First-principles data

clean (0001) surface of β-Si3N4, C atom (in CH3; bonded to 3 H, and to Si of the surface; one of 3 alike) of reacted AlMe3 (split into Al (on N) and 3 × CH3 (on Si)), at a coverage of 0.67/nm²
functional: PBEsol ΔSCF on r²SCAN+rVV10 geometries
remark: not checked against measurements; the surface is metastable, as it has a lower form; other products may be lower
C 1s core-electron binding energy shift (ΔCEBE) relative to C attached to 3 H and Al in an isolated Al(CH3)3 molecule: -0.05 eV

CCl2 + F⁺ + 2e⁻ channel in the electron ionization of gas-phase CFCl2
functional: ωB97M-V//ωB97X-D3(BJ)
remark: not checked against measurements
thermochemical threshold at 0 K: 21.58 eV

the gas-phase dissociative ionization e⁻ + Ti(OMe)3(SMe) → Ti(OMe)2(SMe) + OCH3⁺ (rearranged) + 2 e⁻
functional: B2GP-PLYP-D3(BJ)//ωB97X-D3(BJ)
remark: not checked against measurements
thermochemical threshold at 0 K: 11.44 eV

gaseous S3, name: trisulfur
functional: ωB97X-D3(BJ)
harmonic wavenumber of normal mode 1 of 3 in order of increasing frequency: 269 1/cm
harmonic wavenumber of normal mode 2 of 3 in order of increasing frequency: 548 1/cm
harmonic wavenumber of normal mode 3 of 3 in order of increasing frequency: 736 1/cm

a-InGaO (In:Ga = 1:1), O atom (bonded to 4 In at 2.18 to 2.35 Å), quenched sample no. 1, free of defects
functional: r²SCAN
remark: such values missed their lab check; a learned potential made the glass
¹⁷O quadrupolar coupling constant C_Q: 1.78 MHz
ηQ: 0.66

Mo(110) with 3.6 Cl/nm² on the terrace, etch step *MoCl3 + *Cl → MoCl4(g) (the Mo is an adatom, and takes Cl from the terrace), 1.12 nm² slab cell
functional: rev-vdW-DF2//r²SCAN+rVV10
remark: not checked against measurements
activation barrier: 0.53 eV

H/Si0.5Ge0.5(100)-(2×1) (two H per dimer, one on each atom), reaction Ge-H* + SiMe3(NMe2) → Ge-SiMe3* + HNMe2 (SiMe3(NMe2) = (dimethylamino)trimethylsilane), 1.22 nm² periodic slab, gas held at 10 Pa
functional: transition-state theory on HSE06-D3(BJ)//r²SCAN+rVV10
remark: r2SCAN+rVV10 missed its lab check on sticking probabilities; one random arrangement of the alloy
Arrhenius parameter Ea for the rate constant from the adsorbed state at 250 °C: 0.99 eV
common logarithm of the forward reaction rate coefficient (per second, from the adsorbed state) at 250 °C: 1.4
common logarithm of the rate coefficient for the reverse process (per second) at 250 °C: 0.9
log10 of the reaction probability per surface collision at 250 °C: -10.8

gas-phase dissociation VCl3(SMe) → VCl2(SMe) + Cl
functional: B2GP-PLYP-D3(BJ)//ωB97X-D3(BJ)
remark: not checked against measurements
BDE at 0 K: 3.78 eV

MoSi2 (molybdenum disilicide) in #139, randomly distributed substitutional Ge on Si sites, 9% of Si sites, equivalent to 5.8 per 100 total lattice sites
functional: GGA-PBEsol
crystal density: 6.61 g/cc
ΔV/V0 vs. the defect-free crystal with equal site count (uncertainty ≥ 0.5 percentage points): 1.0 %

SiC (silicon carbide) in #186, substitutional As on the C site at the (4,1) stacking fault on the (0001) plane, 4H polytype, Zhdanov notation read towards the Si face, charge state +1
functional: HSE06 on r²SCAN geometries (VASP)
remark: not checked against measurements; uncertain by about 0.005 eV from the potential step across the fault
segregation energy (on the site nearest the fault plane, negative if bound, from the bulk's hexagonal site, from the side of the polar fault on which the guest's energy is lower): 0.103 eV
segregation energy (on the lowest site near the fault, negative if bound, from the bulk's hexagonal site, from the side of the polar fault on which the guest's energy is lower): -0.006 eV

layered hexagonal (held flat) AlN with Sc on 8.33% of the cation sites, clamped to the wurtzite phase's (0001) plane at +2% biaxial strain, one quasi-random Al44Sc4N48 cell
functional: HSE06 on r²SCAN+rVV10 geometries
remark: not checked against measurements
top of the valence band relative to that in the wurtzite film after aligning at the anion sites: 1.22 eV
conduction band minimum relative to that of the wurtzite film, aligned at the anions: 0.07 eV

bixbyite indium(III) oxide in #206, Sn–vacancy defect pair (Sn_In–V_In), charge -1, spin 1/2, on the In site with 6 O at a mean 2.18 Å and the In site with 6 O at a mean 2.19 Å, about C1 symmetry, nucleus: In with 6 O at 2.08 to 2.28 Å, 2.28 Å from the atom with the most spin
functional: HSE
remark: this charge is never the stable one; the isotropic part lacks core polarization
smallest-magnitude principal value of the ¹¹⁵In hyperfine tensor: -118 MHz
¹¹⁵In A-tensor principal component (middle in magnitude): -119 MHz
A(¹¹⁵In) principal value (largest in magnitude): -122 MHz

a-In–Ga–Zn–O with cation ratio In:Ga:Zn = 1:4:1, H atom (neighbours Ga at 1.70 Å (which has 3 O), Ga at 1.70 Å (3 O); nearest O at 2.69 and 2.73 Å) at an O vacancy holding one H (charge +1; as H on metal; the missing O was bonded to 1 In and 2 Ga; nearest metals Ga at 1.7 Å, Ga at 1.9 Å, In at 2.2 Å, Ga at 3.4 Å and In at 3.4 Å)
functional: LAK on r²SCAN geometries
remark: such values missed their lab check, which had only other elements; a learned potential made the glass
²H C_Q: 0.079 MHz
ηQ: 0.19

the reaction Ta(N(CH3)2)(NH3)* → Ta(HN(CH3)2)(NH2)* on N-terminated ε-TaN(10-11)
functional: optB88-vdW//rev-vdW-DF2
remark: this method puts whole depositions too far uphill
ΔrE for separately adsorbed species: -0.21 eV

5-layer stack of MoS2 in AbA BcB CaC AbA BaB stacking, stacking notation starts at the bottom, capitals mark anions
functional: r²SCAN+rVV10
remark: not checked against measurements
mean on-site electrostatic potential of layer 5 with respect to that of layer 4 (layers labeled from the bottom): -8.7 mV
areal density of electrons transferred upward from layer 4 to layer 5: 0.05 ×10¹² cm⁻²

reaction AlCpCl2* → AlCl2* + (Cp)* on Al-terminated γ-TiAl(110)
functional: rev-vdW-DF2
remark: this method puts whole depositions too far uphill
ΔrE for separately adsorbed species: 0.18 eV

Ga2PdY in #63, r²SCAN geometry, a < c < b setting
functional: LAK
areal ballistic conductance for transport normal to the (001) plane: 0.454 ×10¹⁵ S/m²
areal ballistic conductance for transport normal to the (100) plane: 0.505 ×10¹⁵ S/m²
areal ballistic conductance for transport normal to the (010) plane: 0.428 ×10¹⁵ S/m²
areal ballistic conductance for transport normal to the (110) plane: 0.493 ×10¹⁵ S/m²
areal ballistic conductance for transport normal to the (101) plane: 0.500 ×10¹⁵ S/m²
areal ballistic conductance for transport normal to the (011) plane: 0.476 ×10¹⁵ S/m²

the gas-phase reaction SiH3F → SiHF + H2
functional: RPBE//PBE0-D3(BJ)
remark: the same calculation in ωB97M-V missed its lab check on main-group barriers
one-step enthalpy of activation, 298 K: 241.4 kJ mol⁻¹

atomic I adlayer on Al/Sc-terminated Al3Sc(111), slab cell with a surface area of 1.16 nm²
functional: r²SCAN+rVV10//rev-vdW-DF2
remark: not checked against measurements
mean formation energy per adsorbate at 6.0 per nm², against I2(g): -1.85 eV
mean formation energy per adsorbate at 6.9 per nm², against I2(g): -1.79 eV
mean formation energy per adsorbate at 7.7 per nm², against I2(g): -1.61 eV

a-In–Ga–Zn–O with cation ratio In:Ga:Zn = 1:3:2, H atom (neighbours Ga at 1.76 Å (which has 4 O), In at 1.94 Å (4 O); nearest O at 2.50 and 2.62 Å; H at 2.20 Å) at an O vacancy holding two H (charge 0; as two H on metals; the missing O was bonded to 2 In and 1 Ga; nearest metals In at 1.8 Å, Ga at 1.8 Å, In at 2.3 Å, Ga at 3.1 Å and Ga at 3.2 Å)
functional: HSE06 on r²SCAN geometries
remark: such values missed their lab check, which had only other elements; a learned potential made the glass
²H C_Q: 0.041 MHz
ηQ: 0.74

CO2 adsorbed on W(110)
functional: detailed balance with unit sticking on r²SCAN+rVV10//rev-vdW-DF2
remark: the same calculation in rev-vdW-DF2 missed its lab check on binding energies
log10 of the desorption rate constant in s⁻¹ at 200 °C: -3.5
log10 of the desorption rate constant in s⁻¹ at 300 °C: 0.0
log10 of the desorption rate constant in s⁻¹ at 400 °C: 2.4

freestanding anatase (I41/amd) TiO2 (112) slab with 6 cation layers, lateral cell dimensions optimized, as-cut areas used, no adsorbates
functional: r²SCAN+rVV10
remark: not checked against measurements; the k-mesh can miss a band edge
ionisation potential averaged over the two faces: 8.18 eV
Eea averaged over the two sides: 5.49 eV
calculated band gap (counting any surface states): 2.69 eV

initially clean TiN(100) with 1.4 nm⁻² N exchanged for O, 0.71 nm² slab cell
functional: r²SCAN+rVV10
remark: from a provisional projection
avg. ICOHP (Ti–N back bonds, intact), before modification, surface Ti binding 1 added O: -3.45 eV
final-state average ICOHP of the unbroken back bonds to N of surface Ti atoms having 1 added O neighbors: -3.67 eV

wurtzite Al0.75Sc0.25N doped with O (6.25% of anion sites), charge-compensated by cation vacancies (2.08% of cation sites), fully relaxed Al35Sc12N45O3 supercell, one special quasi-random structure
functional: HSE
remark: this method missed its lab check
calculated band gap (counting any defect levels): 4.65 eV